Computed values

When an O atom (bonded to 3 Ga at 1.81 to 1.97 Å) (the higher in coupling of 2 such) in amorphous form of Ga2O3 (undefected host, quenched structure no. 7) is calculated with LAK on r2SCAN geometries (remark: such values missed their lab check; a learned potential made the glass), the oxygen-17 quadrupolar coupling C_Q is 4.35 MHz. When Ir incorporated on the Ti sublattice (Ir_Ti) in antiferrodistortive strontium titanium oxide (M_tot = 3 μ_B at q = +2, M_tot = 2 μ_B at q = +1) is calculated with r2SCAN (remark: the carrier changes its orbital on the way; depends on the cell's size; may include a distortion of the host itself; such barriers missed their lab check, and real ones can be far lower), the Marcus barrier for electron capture in charge state +2 is 0.16 eV and the Eb (Marcus), hole capture, q = +1 is 0.01 eV. We ran r2SCAN on a Ga atom (bonded to 4 O; 3.13 Å from the defect) at an O vacancy with one H 3.6 Å away (charge -1; as H on metal; the missing O was bonded to 2 In and 1 Zn; the metals nearest to the vacant site are Zn at 1.4 Å, Ga at 1.5 Å, In at 2.4 Å, Zn at 2.9 Å and Zn at 3.5 Å) in non-crystalline InGaZnO4 formed by cooling at 3 kelvin per picosecond (remark: not checked against measurements; a learned potential made the glass; metals trap two of the electrons, and in HSE06 such forms are almost never as stable as charge +1; without the cell's charged background, about 0.2 eV higher per unit of positive charge; with the core hole its sign may differ) and found that its initial-state gallium 1s core-electron binding energy minus its mean value in the film without defects is -0.52 eV and its initial-state contribution to the Ga 1s binding energy shift, referenced to the same atom with no defect present is 0.04 eV. We ran binary-encounter-Bethe (BEB) theory on G0W0 levels//ωB97X-D3(BJ) on gaseous CoCp(CO)(thf) (name: carbonyl(cyclopentadienyl)(tetrahydrofuran)cobalt) (remark: not checked against measurements; a ground state's spin is unsure) and found that its total electron-impact ionization cross section at 8 eV is 0.353 Å², its total electron-impact ionization cross section at 10 eV is 1.30 Å², its total electron-impact ionization cross section at 12 eV is 2.40 Å², its total electron-impact ionization cross section at 15 eV is 5.20 Å², its total electron-impact ionization cross section at 20 eV is 11.4 Å² and its total electron-impact ionization cross section at 30 eV is 21.2 Å². When an O atom (of a hydroxyl; neighbours In at 2.11 Å (which has 6 O), In at 2.24 Å (6 O), In at 2.40 Å (5 O); H at 1.022 Å; 1.02 Å from the defect) at interstitial H (charge -1; as a hydroxyl; nearest metals In at 2.4 Å, In at 2.5 Å, In at 2.7 Å, In at 2.9 Å and In at 2.9 Å) in amorphous form of In2O3 is calculated with r2SCAN (remark: not checked against measurements; a learned potential made the glass; it may ionize in a larger cell; metals trap two of the electrons, and in HSE06 such forms are almost never as stable as charge +1; includes a lasting rearrangement of the glass; without the cell's charged background, about 0.2 eV higher per unit of positive charge; with the core hole its sign may differ), the initial-state oxygen 1s core-electron binding energy minus its mean value in the film without defects is 0.56 eV and the initial-state contribution to the O 1s binding energy shift, referenced to the same atom with no defect present is 0.29 eV. When cubic SrTiO3 (Pm-3m) with Hf on 12.5% of the Ti sites (2.1×10²¹ cm⁻³) (periodic array of neutral dopants, at the undoped r2SCAN lattice, no spin-orbit coupling) is calculated with LAK on r2SCAN geometries (remark: not checked against measurements; forms that distort the whole host were lower), the change in VBM energy due to doping, with the host atom cores as reference is -0.051 eV, the unfolded weight at the valence band edge Ev is 100 %, the VBM weight on Hf is 0.0 %, the ΔEC on doping (host-core aligned) is 0.054 eV, the CBM spectral weight is 71 % and the hafnium character of the conduction band edge is 0.4 %. When dissociative electron attachment to gas-phase TiF4(CO) yielding F⁻ and TiF3(CO) is calculated with CCSD(T)//ωB97X-D3(BJ) (remark: not checked against measurements), the 0 K thermochemical threshold energy is 2.28 eV. We ran r2SCAN on vanadium incorporated on the Si sublattice adjacent to Cl incorporated on the C sublattice in 4H-silicon carbide (on the quasi-cubic site of C and the quasi-cubic site of Si, net spin 1 μB at charge +3 and 2 μB at charge +2) (remark: such barriers missed their lab check, and real ones can be far lower) and found that its Marcus barrier for electron capture in charge state +3 is 1.75 eV, its classical barrier for hole capture at charge state +2 (configuration-coordinate diagram) is 0.00 eV and its Eb (Marcus), hole capture, q = +2 is 0.00 eV. We ran ωB97X-D3(BJ) on the protolytic elimination of HCl from Ru(OH)2Cl2 + H2O to form Ru(OH)3Cl in the gas phase and found that its reaction entropy ΔSr (298 K, 1 bar) is -21.7 J/(mol K) and its ΔZPE_rxn is -2.9 kJ mol⁻¹. We ran DD-RSH-CAM on a N interstitial (N_i) in rhombohedral barium titanium oxide (remark: a lower state may be missing; this method missed its lab check) and found that its maximum stable charge state, q_max is 5 e and its lower limit of the stable charge states is -1 e. When the gas-phase oxygen transfer Ir(EtCp)(CO) + N2O → IrO(EtCp)(CO) + N2 is calculated with r2SCAN-D4//ωB97X-D3(BJ) (remark: the same calculation in ωB97M-V missed its lab check on activation energies; strong spin-orbit coupling is left out; a far lower saddle may exist), the activation enthalpy ΔH‡ at 298 K for the triplet pathway from isolated reactants is 41.1 kJ mol⁻¹. When Sc incorporated on the Zr sublattice (Sc_Zr) in m-zirconium oxide is calculated with r2SCAN, the Bader charge of the Sc atom in charge state +1 is 2.12 e and the Bader charge of the Sc atom in charge state -1 is 2.12 e. When the reaction Zr-O-H* + Zr(NMe2)4 → Zr-O-Zr(NMe2)3* + HNMe2 (next cycle's ligand exchange; following O-H* + ZrCl4 → O-ZrCl3* + HCl and then O-ZrCl3* + H2O → O-ZrCl2(OH)* + HCl and then O-ZrCl2(OH)* + H2O → O-ZrCl(OH)2* + HCl and then O-ZrCl(OH)2* + H2O → O-Zr(OH)3* + HCl; the grafted Zr is bonded to one O and one OH of the surface) on low-cristobalite SiO2(101) carrying 4.9 single (Q³) SiOH groups per 100 Å² (periodic cell with a 1.63 nm² cross section) is calculated with r2SCAN+rVV10 (remark: charges from the smooth valence density), the Bader charge QB (reacting Zr, TS) is 2.43 e and the Bader charge QB (reacting N, TS) is -1.30 e. When a near-interface V_O plus N for Al2O3 on As-terminated In0.5Ga0.5As(001) (1.0 Å deep in a-Al2O3 from interface 1 (top As-terminated (001) surface of In0.5Ga0.5As)) is calculated with HSE06 (remark: one site in one model; this method missed its lab check), the Fermi contact coupling of 75As at the atom carrying the most spin, charge state 0 is -20.7 MHz. When an O atom (neighbours Ga at 1.82 Å (which has 3 O), Ga at 1.89 Å (4 O), Zn at 1.93 Å (3 O); 2.92 Å from the defect) at an O vacancy (charge +2; the missing O was bonded to 2 Ga and 2 Zn; nearest metals Ga at 2.5 Å, Zn at 2.6 Å, Zn at 3.0 Å, Ga at 3.1 Å and Zn at 3.1 Å) in non-crystalline Ga-Zn oxide of metal composition Ga:Zn = 1:1 (spectrum broadened by 1 eV, photon energies calibrated using the experimental ZnO peak) is calculated with r2SCAN with half a core hole (remark: such values missed their lab check; a learned potential made the glass), the E_onset (O K-edge, σ = 0.25 Mb) is 532.70 eV, the center of gravity of the O K-edge absorption from 528 to 548 eV is 539.18 eV, the location of the 1st of 2 maxima in the O K-edge absorption cross-section is 534.4 eV and the energy of the 2nd of 2 peaks in the O K-edge XANES is 538.9 eV. We ran r2SCAN + defect scattering theory on a vacancy–C defect pair (V_Al–C_i) in Cu2Al3 (P-3m1, No. 164) (vacancy at the 1a Wyckoff position of Al) (remark: not checked against measurements; only metastable, as the same atoms are lower as a pair) and found that its direction-averaged residual resistivity per atomic percent in the dilute limit is 39.9 μΩ cm per at.%, its Δρ0,a/c in the dilute limit is 36.1 μΩ cm per at.% and its c-axis residual resistivity per atomic percent in the dilute limit is 47.3 μΩ cm per at.%. When W incorporated on the Si sublattice (W_Si) in RhSi (rhodium silicide) (Pnma, No. 62) is calculated with r2SCAN, the Bader charge on W is 1.14 e, the μ(W) is 0 μB, the defect relaxation volume is 7.8 Å3, the closest W-Rh contact is 2.41 Å and the closest W-Si contact is 2.71 Å. When CH2CO adsorbed on Rh(100) is calculated with optB88-vdW//rev-vdW-DF2 (remark: the same calculation in rev-vdW-DF2 missed its lab check on binding energies), the ΔG_ads (harmonic approximation, 200 °C, 10 Pa) is -0.81 eV, the ΔG_ads (harmonic approximation, 300 °C, 10 Pa) is -0.53 eV and the ΔG_ads (harmonic approximation, 400 °C, 10 Pa) is -0.25 eV. We ran TASK on O vacancy with added H near the amorphous HfO2/amorphous Al2O3 interface (0.1 Å into the a-Al2O3 from interface 1) (remark: one site in one model; a metastable level in HSE06; the same calculation in HSE06 missed its lab check) and found that its 0/-1 trap level above the valence band edge of amorphous HfO2 is 4.12 eV. We ran rev-vdW-DF2 on the band of the O-H stretch of hydrogen-bonded OH bonded to two Hf (2 modes per cell) at the reacting site before the step O-H* + Si(nPr)Cl3 → O-Si(nPr)Cl2* + HCl on hydroxylated m-HfO2(-111) with 2.3 terminal and 2.3 bridging OH groups per nm² (lateral cell size 1.3 nm²) and found that its average bond length for the stretching mode is 1.012 Å. When K incorporated on the Al sublattice (K_Al) in GaAl3P4 (P-43m, No. 215) (chemically ordered alloy, growth conditions giving the lowest formation energy, Δμ(K) = -0.84 eV, Δμ(Al) = -1.11 eV with respect to elemental K and Al) is calculated with r2SCAN with HSE06 band edges (remark: not converged with the cell's size; not checked against measurements), the formation energy in the +3 charge state with the Fermi level at the valence band maximum is 4.06 eV, the formation energy in the +2 charge state with the Fermi level at the valence band maximum is 3.91 eV, the formation energy in the +1 charge state with the Fermi level at the valence band maximum is 3.88 eV, the formation energy in the 0 charge state with the Fermi level at the valence band maximum is 4.52 eV and the formation energy in the -2 charge state with the Fermi level at the valence band maximum is 7.19 eV. We ran HSE06 ΔSCF on r2SCAN+rVV10 geometries on a Cl atom (in AlCl2; bonded to Al, and to Zn of the surface) of reacted AlCl3 (split into AlCl2 (on O and Zn) and Cl (on Zn)) on hydroxylated wz-ZnO(0001) (5.6 μ-OH nm⁻²) (adsorbate coverage of 0.92 per nm²) (remark: not checked against measurements; the slab has an unscreened polarization field; other products may be lower) and found that its Cl 2p3/2 BE shift (reference: Cl attached to Al in AlCl3 vapor) is -3.66 eV. We ran ωB97M-V//ωB97X-D3(BJ) on the product complex of the gas-phase ligand exchange TiH(N(CH3)2)2Cl + SiH4 → TiH2(N(CH3)2)2 + SiH3Cl (singlet) (remark: not checked against measurements) and found that its H − H(separated reactants) at 298 K is 87.8 kJ mol⁻¹. We ran HSE06 on a vacancy–Mn defect pair (V_N–Mn_Ga) in wurtzite gallium(III) nitride (P63mc, No. 186) (M_tot = 4 μ_B at q = +3, M_tot = 3 μ_B at q = +2) (remark: from an extrapolated curve; such barriers missed their lab check, and real ones can be far lower) and found that its classical thermal barrier for electron capture from the 1D configuration-coordinate model, starting charge state +3 is 2.05 eV.